DFT results

With LDA, we obtain for tetragonal P42/nmc HfO2 with Ca substituting 6.25% of the cation sites and charge-compensating vacancies on 3.12% of the O sites (coherent with the (111) plane of the polar phase at +2% biaxial strain, in its own most stable orientation, one SQS supercell (Hf30Ca2O62)) (remark: the same calculation in r2SCAN+rVV10 missed its lab check; the tetragonal cell is distorted, and is tetragonal only on average; functionals disagree widely) an average low-frequency dielectric constant at constant strain of 36.0, a static relative permittivity perpendicular to the film plane, strain held fixed, 4-fold axis inclined about 55° to the normal of 23.3, a minimum principal value of the static relative permittivity tensor at fixed strain of 21.8, a second-largest principal static permittivity at constant strain of 24.9 and a largest principal static εr at constant strain of 61.3. With CCSD(T)//ωB97X-D3(BJ), we obtain for the gas-phase dissociation InH(NEtMe) → In(NEtMe) + H (remark: not checked against measurements) a D_0 of 1.02 eV. Calculations on the C11b MoSi2(110) / CsCl-type IrAl(110) junction (bottom-up sequence, lattice matching 8:11 (surface cells), largest strain 2%, in-plane rotation of close-packed rows 13° per successive crystal) with r2SCAN (remark: this method missed its lab check; an idealized interface) yield a work of adhesion per unit area for IrAl atop MoSi2 of 2.90 J/m2. Calculations on the reaction Ru(Me-amd)2* + H* → Ru(Me-amd)* + HMe-amd* on Ru(10-15) (HMe-amd: N,N'-dimethylacetamidine, Me-amd: N,N'-dimethylacetamidinate) with harmonic transition-state theory on r2SCAN+rVV10//rev-vdW-DF2 (remark: the same calculation in rev-vdW-DF2 missed its lab check on barriers; the barrier may be far too high, as the path may not begin at the reactant's lowest pose) yield a log10 of the forward rate coefficient in s⁻¹ per surface site at 200 °C, for unit coverages of the reactants of -2.8, a log10 of the forward rate coefficient in s⁻¹ per surface site at 300 °C, for unit coverages of the reactants of 0.1 and a log10 of the forward rate coefficient in s⁻¹ per surface site at 400 °C, for unit coverages of the reactants of 2.1. Calculations on CNH2(ads) → CNH(ads) + H(ads) on the Mo(321) surface with harmonic transition-state theory on r2SCAN+rVV10//rev-vdW-DF2 (remark: the same calculation in rev-vdW-DF2 missed its lab check on barriers) yield a log10(kf/s⁻¹) at 200 °C of 4.9, a log10(kf/s⁻¹) at 300 °C of 6.5, a log10(kf/s⁻¹) at 400 °C of 7.6 and a common logarithm of the rate constant of the back reaction in s⁻¹ per site, at 300 °C and unit coverages of -2.4. Calculations on the aqueous cleavage of the Si-B bond of Si(OH)3-BH3⁻ (a cluster model of boron-doped silicon) by HF2⁻ (microsolvated by 3 additional H2O, c(etchant) = 1 mol/L, direct path without an adduct) with ωB97M-V/SMD//B3LYP-D4 (remark: this method missed its lab check; continuum solvation is poor at so high a charge) yield a Gibbs free energy barrier at 25 °C (largest rise from the reactants or any preceding minimum) of 106.3 kJ/mol, a log10 of the pseudo-first-order Eyring rate constant per bond in s⁻¹ at 25 °C and 1 mol/L etchant of -5.8 and a log10 of the bimolecular Eyring rate constant per bond (L mol⁻¹ s⁻¹, 25 °C, dilute limit) of -5.8. With HSE06 on r2SCAN geometries, we obtain for an In atom (bonded to 5 O at 2.02 to 2.48 Å) in amorphous In-Ga-Zn oxide (In:Ga:Zn = 3:1:1) (defect-free, quenched sample 4) (remark: such values missed their lab check, which had only other elements; a learned potential made the glass) a C_Q(¹¹⁵In) of -274 MHz. With scalar-relativistic MP2, we obtain for the isolated neutral Nb–In diatomic system (lowest electronic state found, unrestricted calculation) (remark: unlike r2SCAN's) a Nα − Nβ at R = 0.4 Å of 2, a Nα − Nβ at R = 0.45 Å of 2 and a Nα − Nβ at R = 1.6 Å of 0.00. With r2SCAN, we obtain for an In atom (neighbours O at 2.09, 2.09, 2.11, 2.19 and 2.24 Å; nearest metal Zn at 3.09 Å; 2.74 Å from the defect) at interstitial H (charge 0; as unbonded H; nearest metals Zn at 2.3 Å, Ga at 2.5 Å, Zn at 2.7 Å, Ga at 2.7 Å and In at 2.7 Å) in amorphous mixed oxide of indium, gallium and zinc in the atomic proportions 1:2:1 (remark: a learned potential made the glass; this form is never the stable one in HSE06) a l = 0 component of the spin population in the atom's PAW augmentation sphere of -0.003 electrons, an on-site p spin magnetisation within the PAW radius of -0.003 electrons and a d-projected spin population within the atomic PAW sphere of 0.000 electrons. Calculations on the initial uptake of HfI4 after the inhibitor aniline (100 Pa; a full layer wherever it stays) on adsorbate-free W(110) against non-crystalline Si3N4 with 4.3 NH2 and 4.3 NH per square nanometre (partial pressure of the precursor: 10 Pa) with transition-state theory on rev-vdW-DF2//r2SCAN+rVV10 (no better than guessing on published processes) (remark: this method missed its lab check on sticking probabilities; first steps on ideal surfaces, not a film's selectivity; one patch of a glass that a learned potential made; the slab has a lower form; this approach missed its lab check on selectivity; uptake on Si3N4 may be too high; uptake on W(110) may be too high) yield a log10 of the W(110)/Si3N4 uptake rate ratio at 150 °C of 0.0, a log10 of the W(110)/Si3N4 uptake rate ratio at 250 °C of 0.0 and a log10 of the W(110)/Si3N4 uptake rate ratio at 350 °C of 0.0. With LDA, we obtain for Pca2₁ Hf0.5Zr0.5O2 with 12.5% Gd on cation sites, compensated by vacancies on 3.12% of O sites (film orientation (001), -2% biaxial strain, Hf14Zr14Gd4O62 simulation cell, one quasi-random structure) (remark: not checked against measurements) an average low-frequency dielectric constant at constant strain of 25.2, a static dielectric constant normal to the film at fixed strain of 31.0, a mean optical dielectric constant of 5.19, a static dielectric constant along the long a axis at fixed strain of 20.8, a static dielectric tensor component ε22 at constant strain of 23.7 and a static dielectric constant along the polar c axis at fixed strain of 31.0. Calculations on the fcc Cu(001) / bcc Mo(001) junction (bottom-up sequence, lattice matching 8:5 (surface cells), largest strain 0.8%, in-plane rotation of close-packed rows 18° per successive crystal) with r2SCAN + Landauer transport (remark: this method missed its lab check; an idealized interface; it has moments that may be an artifact) yield a resistance-area product of 1.03 fΩ m², a mean electron reflection probability for incidence from the lower Cu of 52.5 %, an average reflection probability R for electrons incident from the upper Mo side of 57.0 % and a Landauer conductance per unit area of 0.5301 ×10¹⁵ S/m². Calculations on one Cu ad-atom on Cu(100) covered by 1.0 ML of pseudomorphic Pd with r2SCAN+rVV10 (remark: the adatom is partly embedded, or the surface buckles under it; the added element's arrangement is assumed) yield a nearest Pd neighbor distance at the minimum-energy binding site of 2.50 Å, an adsorption height at the most stable site, measured from the clean surface's topmost atom of 1.60 Å, a Bader charge at the most stable site of 0.24 e and an adatom local spin magnetic moment, magnitude, by Hirshfeld analysis at the energetically most favourable site of 0.00 Bohr magnetons. Calculations on Si-doped anatase TiO2 (1 Si replacing Ti per 8 f.u.) (pseudomorphic (001) layer, equibiaxial strain 0%, crystal symmetry P-42m) with r2SCAN+rVV10 (remark: not checked against measurements) yield an effective coordination number (ECN) of silicon of 6, a maximum displacement of silicon atoms from their ideal sites of 0.00 Å and a maximum displacement of oxygen atoms from their ideal sites of 0.19 Å. With r2SCAN+rVV10, we obtain for wurtzite-structure Al0.75Sc0.25N with 8.33% of its cation sites occupied by Y (single-domain (0001) epitaxial film, +1% biaxial strain, alloy modeled by one Al32Sc12Y4N48 SQS) (remark: not checked against measurements) a C11 of 284 GPa, a C12 of 142 GPa, a C13 of 127 GPa, a C33 of 206 GPa and a C44 of 103 GPa. With HSE06-D3(BJ)//r2SCAN+rVV10 with a ωB97M-V cluster correction, we obtain for the etch step (*O)3GeF + HCl(g) → (*O)2GeClF + *OH (HCl breaking the Ge-O back bond; Ge in place of the reacting Si atom) on hydroxylated α-cristobalite SiO2(101) (4.9 OH/nm², single silanols) (cell area 1.63 nm²) (remark: not checked against measurements) a reactant adsorption energy (negative if bound) of -0.29 eV and an E(product) − E(separated reactants) of 0.05 eV. With r2SCAN+rVV10, we obtain for a single CO molecule on a free-standing nanoporous h-BN monolayer (one N and its three nearest neighbours removed, 6 pore-edge atoms substituted by O) a vibrational zero-point correction to the saddle-point energy for permeation, measured from the free gas of 0.059 eV. Calculations on the Ga vacancy at the threading mixed (a+c) dislocation in GaN in P63mc (Burgers vector 1/3⟨11-23⟩, line along [0001], glide plane (1-100), lowest core structure found, one defect per 10.4 Å of line) with r2SCAN (remark: not checked against measurements; a neighbour fills the vacancy at the core or in the bulk) yield a charge transition level ε(+1/-1) at the dislocation core, relative to the bulk VBM of 1.17 eV, a charge transition level ε(+1/0) in the bulk, relative to the VBM of 0.06 eV, a charge transition level ε(0/-1) in the bulk, relative to the VBM of 1.00 eV, a charge transition level ε(-1/-2) in the bulk, relative to the VBM of 1.33 eV and a charge transition level ε(-2/-3) in the bulk, relative to the VBM of 1.77 eV. With LAK, we obtain for tetragonal Hf2Ni in I4/mcm, #140 (at the r2SCAN equilibrium geometry) an average Fermi velocity of 2.59 ×10⁵ m/s. Calculations on the reaction OctPO3H2 → C8H18O3P* + H* (by O-H scission, with the H going to the surface's N; OctPO3H2 = octylphosphonic acid) on pristine TiN(100) (surface cell area 1.78 nm²) with rev-vdW-DF2//r2SCAN+rVV10 (remark: not checked against measurements) yield an energy of the adsorbed products relative to the separated reactants of -2.54 eV. With rev-vdW-DF2//r2SCAN+rVV10, we obtain for the etch step *ReBr2 + *Br → ReBr3(g) (the Re is an adatom, and takes Br from the terrace) on Br-covered Re(0001) (1.0 Br atoms per nm² on the terrace) (1.05 nm² supercell) (remark: not checked against measurements) an Ea (relative to an intermediate) of 1.30 eV and a barrier for the reverse step, starting from an intermediate of 0.26 eV. Calculations on a Zn atom (bonded to 4 O; 2.55 Å from the defect) at interstitial H (charge +1; as a hydroxyl; nearest metals Zn at 2.5 Å, In at 2.7 Å, In at 2.8 Å, In at 3.2 Å and In at 3.2 Å) in amorphous mixed oxide of indium, gallium and zinc in the atomic proportions 2:1:1 with LAK on r2SCAN geometries (remark: such values missed their lab check; a learned potential made the glass) yield a ⁶⁷Zn quadrupole coupling C_Q (eQV_zz/h) of 20.8 MHz. With B2GP-PLYP-D3(BJ)//ωB97X-D3(BJ), we obtain for the electron-induced heterolysis Al(CF3)Cl → AlCl⁺ + CF3⁻ in the gas phase (remark: not checked against measurements) a thermochemical reaction threshold ΔE(0 K) of 8.73 eV. Calculations on *SiBr3CH3 → *SiBr2CH3 + *Br on Mo3Si(110) (Si-terminated) with harmonic transition-state theory on rev-vdW-DF2 (remark: this method missed its lab check on barriers; an adsorbed state has a lower form, perhaps behind a barrier; DFT didn't follow the whole path) yield a log10(kf/s⁻¹) at 200 °C of 10.4, a log10(kf/s⁻¹) at 300 °C of 10.8 and a log10(kf/s⁻¹) at 400 °C of 11.0. With HSE06 on r2SCAN geometries, we obtain for an O atom (bonded to 3 In and 1 Zn at 2.04 to 2.24 Å) in amorphous In-Zn oxide (In:Zn = 5:1) (defect-free, quenched sample 1) (remark: such values missed their lab check; a learned potential made the glass) a ¹⁷O C_Q of -2.91 MHz. Calculations on cubic Al in Fm-3m, #225 (uniaxial tension along [100] superimposed on a constant hydrostatic pressure of 4 GPa, other stress components relaxed, stress and strain relative to the hydrostatic state) with RPBE (remark: not checked against measurements; in r2SCAN an instability sets in before the peak) yield a theoretical tensile strength, taken at the first true-stress peak of 15.8 GPa and an ε_eng at peak tensile stress of 37.5 %. With LAK on r2SCAN geometries, we obtain for an In atom (neighbours O at 2.04, 2.13, 2.13, 2.15 and 2.16 Å; nearest metal Ga at 3.01 Å; 4.63 Å from the defect) at an O vacancy (charge +1; the missing O was bonded to 3 Ga; nearest metals Ga at 1.8 Å, Ga at 2.0 Å, Ga at 2.2 Å, In at 3.3 Å and Ga at 3.4 Å) in a-InGaO (In:Ga = 1:2) (remark: a learned potential made the glass; this form is never the stable one in HSE06) a l = 0 component of the spin population in the atom's PAW augmentation sphere of 0.002 electrons, an on-site p spin magnetisation within the PAW radius of 0.002 electrons and a d-projected spin population within the atomic PAW sphere of 0.001 electrons. Calculations on W_Ta in orthorhombic Ta3N5 (8f Wyckoff site, 6 N neighbours, mean distance 2.09 Å) with r2SCAN yield a Bader charge on W for defect charge state q = +1 of 2.68 e and a Bader charge on W for defect charge state q = 0 of 2.53 e. With RPBE on rescaled r2SCAN geometries, we obtain for an isolated 0.73 nm thick (100) slab of cubic RuSi in Pm-3m, #221 (5 atomic layers, Si-terminated on both sides, T = 300 K, transport along [010]) (remark: not checked against measurements) a G_ball/W of 8.13 G₀/nm, a Sharvin conductance per unit cross section GSh/A of 0.855 ×10¹⁵ S/m², a ballistic conductance per unit area relative to bulk of 1.93, a fraction of bulk conductivity at the same constant scattering time of 0.835 and a ratio of majority-spin to total ballistic conductance of 44 %. With HSE06, we obtain for Se_O in alpha-Al2O3 (μ_tot(q = +5) = 1 μB, μ_tot(q = +4) = 0 μB) (remark: it has rearranged away from the named sites; an unsure charge correction; such values missed their lab check) a free-to-bound emission linewidth at 0 K (electron capture in charge state +5) of 0.61 eV. With harmonic transition-state theory on optB88-vdW//rev-vdW-DF2, we obtain for CH3NCH(ads) → CH2NCH(ads) + H(ads) on the Ir(111) surface (remark: the same calculation in rev-vdW-DF2 missed its lab check on barriers) a log10(kf/s⁻¹) at 200 °C of 4.1, a log10(kf/s⁻¹) at 300 °C of 5.5, a log10(kf/s⁻¹) at 400 °C of 6.5 and a common logarithm of the rate constant of the back reaction in s⁻¹ per site, at 300 °C and unit coverages of 7.1. With LAK on r2SCAN geometries, we obtain for an O atom (bonded to 1 In, 1 Ga and 2 Zn; 2.84 Å from the defect) at an O vacancy (charge +2; the missing O was bonded to 1 In, 1 Ga and 2 Zn; nearest metals Ga at 2.0 Å, Zn at 2.1 Å, Zn at 2.2 Å, In at 2.4 Å and Ga at 3.5 Å) in amorphous InGaZnO4 (remark: such values missed their lab check; a learned potential made the glass) a ¹⁷O C_Q of -2.86 MHz.